Calculated properties

nitrogen substituting for oxygen in amorphous InGaZnO4 with a low density of 4.75 g/cm³, at an O site originally bonded to Zn at 1.95 Å, Zn at 2.00 Å, Zn at 2.05 Å, In at 2.06 Å; r2SCAN (remark: a learned potential made the glass; not checked against measurements, and a related check on crystals missed; a single hole may be bound too weakly; one site in one model); effective correlation energy U 0.27 eV
Si(100) (2×1) surface with two H per dimer, one on each dimer atom, reaction Si-H* + Si(nPr)Cl3 → Si-Si(nPr)Cl2* + HCl (ligand exchange on a hydrogen-ended surface), 1.18 nm² cell; transition-state theory on ωB97M-V//r2SCAN+rVV10 (remark: not checked against measurements; another reaction may be faster); log10 of the rate of crossing the barrier in s⁻¹ (from the gas at 1 Torr, per free site, 100 °C) -20.8; log10 of the rate of crossing the barrier in s⁻¹ (from the gas at 1 Torr, per free site, 200 °C) -16.4; log10 of the rate of crossing the barrier in s⁻¹ (from the gas at 1 Torr, per free site, 300 °C) -13.5; log10 of the rate of crossing the barrier in s⁻¹ (from the gas at 1 Torr, per free site, 400 °C) -11.4; log10 of the rate constant of crossing the barrier in s⁻¹ (from the adsorbed state, 100 °C) -13.9; log10 of the rate constant of crossing the barrier in s⁻¹ (from the adsorbed state, 200 °C) -8.3